Calculated properties

formula  symmetry  case  method  remark  E$_{vac}$ − E$_{F}$ [eV]
La$_{3}$NiSi$_{3}$(010)  Imm2  10.8 Å slab  DFT-r2SCAN  -  3.59
Ni2AuCu8  -  (001) film, about 11 Å thick (on the ordered crystal's own axes), with Pt for the outermost Cu  DFT-HSE06  -  4.66
Ru4IrNiAl4  P4mm, tetragonal  (110) surface plane, d_slab = 4.1 Å  DFT-HSE06  -  4.78
CaLa$_{4}$Te$_{5}$(110)  I4/mmm  12.7 Å slab  DFT-HSE06  -  2.86
ScTa$_{4}$Fe$_{5}$(110)  P4/mmm  6.4 Å slab  DFT-PBEsol  -  4.49
MnPt$_{4}$Ni$_{5}$(110)  P4/m  8.4 Å slab  DFT-r2SCAN  -  4.75
Ta$_{2}$WMo$_{2}$(010)  Fmm2  9.1 Å slab  DFT-HSE06  -  4.80
TaCuGe(001)  Pnma  3.7 Å slab  DFT-PBEsol  -  4.24
Mg$_{2}$TiAu$_{3}$(101)  P4/mmm  9.1 Å slab  r²SCAN+D3(BJ)-ATM  -  3.86
Ti2NbCN2  I4/mmm  (110) surface, 8.6 Å film  HSE12  -  2.93
Y$_{5}$Ru$_{4}$Ni(110)  P4/mmm  4.8 Å slab  DFT-r2SCAN  -  2.98
Ir$_{5}$RhAl$_{6}$(010)  Cmmm  19.0 Å slab  r²SCAN+SOC  -  5.07
LaPdSn$_{2}$(001)  Cmcm  9.3 Å slab  optB88-vdW  -  4.05
CoS$_{2}$Cl$_{2}$(001)  C2/m  20.9 Å slab  TM  doubtful: a missing or small moment may come from starting with too little spin, or none  5.84
Co$_{3}$PdNi$_{2}$(11$\bar{2}$0)  P$\bar{6}$m2  3.8 Å slab  vdW-DF2  -  5.02
Ir  -  (0001)-oriented film, ~13 Å thick, outermost Ir replaced by Pt  TASK  -  5.32